[HSE06@PBE] CsRbCl2 (P4/mmm), (110) surface, 10.1 Å film: ionization potential (IP) = 6.8 eV
[PBE] ordered MoS1.5Se0.5 (Cm, no. 8), atomically thin sheet, 1 ML (remark: doubtful): ionization potential (IP) = 6.0 eV
[PBE] Li2NbBiO6 (R-3, no. 148), (11-20) facet, film thickness 7.8 Å: ionization potential (IP) = 7.0 eV
[r2SCAN] sodium bismuth tetrafluoride (R-3m, no. 166), (11-20) facet, film thickness 8.0 Å: ionization potential (IP) = 6.7 eV
[PBEsol] In2Ga2AlP5 (R3m, no. 160), (11-20) facet, film thickness 6.0 Å: ionization potential (IP) = 5.4 eV
[PBEsol] ordered Ga0.6Al0.4Sb (Imm2, no. 44), (100) facet, film thickness 4.3 Å: ionization potential (IP) = 5.0 eV
[PBEsol] ordered Sc0.5In0.5N, film with its surfaces parallel to the (110) planes, ~9 Å slab cut parallel to the {100} planes of the cubic parent structure: ionization potential (IP) = 3.9 eV
[PBEsol] B2NP (R3m, no. 160), (11-20) facet, film thickness 8.7 Å: ionization potential (IP) = 4.8 eV
[r2SCAN] InGaSe3 (R3c, no. 161), (11-20) facet, film thickness 3.4 Å: ionization potential (IP) = 6.3 eV
[LDA] ordered GeSe0.5Te0.5 (Pmc21, no. 26), atomically thin sheet, thickness of 3 layers (remark: doubtful: the cells may differ in a second way, such as a distortion that only some of them made, so their differences needn't come from the stated change): ionization potential (IP) = 4.3 eV
[RPBE] ordered Sc0.5Al0.5N (R-3m, no. 166), (10-10) facet, film thickness 4.4 Å: ionization potential (IP) = 3.3 eV
[SCAN] wurtzite cadmium(II) telluride, (11-20) facet, film thickness 9.2 Å: ionization potential (IP) = 5.6 eV [experiment: CdTe (phase not stated): ionisation energy = 5.78 eV (p-type, quoted as hole affinity)]